Calculated properties

Task: estimate the HISS result for C at an interstitial site near the interface between (1$\bar{1}$00)-oriented 4H-SiC and its SiO$_{2}$ overlayer (5.7 Å from interface 1 in the amorphous SiO$_{2}$ layer, with 1 O and 1 Si nearest neighbors at charge +2 versus 1 O and 2 Si at charge -2) (remark: one site in one model; one charge is only metastable; includes a wider rearrangement of the stack; the defect moves or rebonds away from this site; the same calculation in HSE06 missed its lab check).
Answer: -1/-2 CTL referenced to the 4H-SiC VBM 4.96 eV

Task: estimate the B2GP-PLYP-D3(BJ)//ωB97X-D3(BJ) result for the gas-phase dissociative ionization e⁻ + Sn(iPr)(NMe2)2 → Sn(NMe2)2 + iPr⁺ + 2 e⁻ (remark: not checked against measurements).
Answer: 0 K thermochemical limit for the reaction 7.91 eV

Q: What does DFT-LDA give for layered hexagonal Al$_{0.75}$Sc$_{0.25}$N doped with 2.08 cat% In, held flat (zero external stress, random alloy modelled by one Al$_{35}$Sc$_{12}$InN$_{48}$ SQS) (remark: the same calculation in HSE06 missed its lab check)?
A: The calculated energy gap (counting any defect levels) is 1.81 eV.

Q: What does r2SCAN-D4//ωB97X-D3(BJ) give for gaseous CuCp(NCMe) (name: (acetonitrile)(cyclopentadienyl)copper) (remark: not checked against measurements)?
A: The vertical ionisation energy (VIE) is 6.68 eV, the adiabatic ionisation potential (AIP) is 6.59 eV, the electron affinity (adiabatic, anion rearranged) is 0.18 eV and the vertical detachment energy of the rearranged anion is 1.20 eV.

Q: What does r2SCAN+rVV10 give for the reaction PH2(tBu) → PH(tBu)* + H* (opening one of the surface's Si-O bonds; PH2(tBu) = (tert-butyl)phosphine) on dried a-SiO$_{2}$ substrate with strained Si exposed at the surface and free OH at 1.4 groups/nm² (1.45 nm² surface unit cell) (remark: not checked against measurements; one patch of a glass that a learned potential made; the slab has a lower form)?
A: The reaction energy from the separated reactants to the adsorbed products is -0.81 eV.

Q: What does r2SCAN+rVV10//rev-vdW-DF2 give for Ir(211): Ir(CH$_{3}$C(O)CC(CH$_{3}$)O)(C$_{2}$H$_{4}$)$_{2}$* -> Ir(C$_{2}$H$_{4}$)$_{2}$* + CH$_{3}$C(O)CC(CH$_{3}$)O* (remark: this method puts whole depositions too far uphill)?
A: The ΔE$_{r}$ (each adsorbed species calculated separately) is -0.96 eV.

Task: estimate the optB88-vdW//rev-vdW-DF2 result for the reaction CoH(PF3)4* + H* → Co(PF3)4* + H2* on Co/Si-terminated CoSi(100) (remark: this method puts whole depositions too far uphill).
Answer: ΔE$_{r}$ (each adsorbed species calculated separately) -0.32 eV

Q: What does TASK on r2SCAN geometries give for GaAs (F-43m) with C on 3.12% of the As sites (6.9×10²⁰ cm⁻³) (periodic array of neutral dopants, at the undoped r2SCAN lattice, no spin-orbit coupling) (remark: the same calculation in HSE06 missed its lab check)?
A: The calculated dopant-induced band-gap change ΔE$_{g}$ between host-derived band edges is -0.213 eV.

Task: estimate the HSE06 (partly with r2SCAN force constants) + T-matrix and Boltzmann transport result for the $\mathrm{Co_{Al}}$ defect in alpha-alumina (defect charge q = 0, n$_{def}$ = 1 × 10^20 cm^-3, orientation-averaged) (remark: the same calculation in r2SCAN missed its lab check).
Answer: κ$_{lat}$ at room temperature with the defects modeled as pure mass disorder 34.1 W/mK and phonon thermal conductivity at room temperature with defect-induced force-constant changes but no mass difference 36.3 W/mK

Q: What does PBE0-D3(BJ)//ωB97X-D3(BJ) give for gaseous NiCl2(NH3) (name: amminedichloronickel) (remark: not checked against measurements)?
A: The vertical ionisation energy (VIE) is 9.83 eV, the E(neutral) − E(anion) with both at the neutral equilibrium geometry is 1.73 eV, the adiabatic electron affinity is 1.82 eV and the first VDE of the corresponding monoanion is 1.98 eV.

Task: estimate the HSE06-D3(BJ)//r2SCAN+rVV10 result for the reaction Zn(Me2amd)* + F* + H(Me2amd)(g) → Zn(Me2amd)2* + HF(g) (Me2amd = N,N'-dimethylacetamidinate) at a top Zn atom (originally bonded to 4 F and 1 O) on fluorinated wurtzite ZnO (10$\bar{1}$0) surface with an F coverage of 11.9 nm⁻² (surface unit cell of 1.34 nm²) (remark: not checked against measurements; the surface is metastable, as it has a lower form).
Answer: ligand uptake energy (negative = exothermic) -0.43 eV

Q: What does a collision-limit estimate on r2SCAN-D4//PBE0-D3(BJ) give for the gas-phase reaction Ir(MeCp)(cod) → Ir(cod) + MeCp (cod: 1,5-cyclooctadiene) (remark: not checked against measurements)?
A: The upper bound on log10(k∞/s⁻¹) at 200 °C is -27.9, the upper bound on log10(k∞/s⁻¹) at 300 °C is -19.3 and the upper bound on log10(k∞/s⁻¹) at 400 °C is -13.3.

Task: estimate the ωB97M-V//ωB97X-D3(BJ) result for the FeBr(CO) + CO dissociation channel of the isolated FeBr(CO)$_{2}$ molecule (remark: not checked against measurements; a ground state's spin is unsure).
Answer: bond dissociation energy (BDE) at 0 K 0.75 eV

Task: estimate the GGA-PBEsol result for perovskite SrTiO$_{3}$ with 1 substitutional In_Ti and 1 interstitial H in 8 formula units (most stable configuration found, fully relaxed, P1 symmetry, pseudocubic a ≤ b ≤ c) (remark: not checked against measurements; omits the quantum motion that keeps real SrTiO3 non-polar; includes local shifts around the defects).
Answer: mean Ti polar displacement along the a axis 0.044 Å, mean Ti polar displacement ⟨u$_{b}$⟩ 0.005 Å and average Ti polar off-centering along c 0.116 Å

Q: What does rev-vdW-DF2 give for the reaction RhF$_{6}$* + AlI$_{3}$* → RhF$_{5}$* + AlFI$_{3}$* on the Al/Rh-terminated RhAl(110) surface (remark: this method missed its lab check; no saddle, as the path falls straight to the products; further bonds break past the saddle; the top lies below the separated reactants or products)?
A: The energy of the highest point on the proposed path relative to the reactants adsorbed separately is -1.64 eV.

Task: estimate the r2SCAN+rVV10 in VASP result for SF$_{6}$ adsorbate on monoclinic HfO$_{2}$(001) bearing 7.6 bridging F per nm² from fluorination (molecularly adsorbed at 0.95 per nm²) (remark: not checked against measurements; one of several forms of this termination; the surface is metastable, as it has a lower form).
Answer: adsorption energy E$_{ads}$ (negative = exothermic) -0.43 eV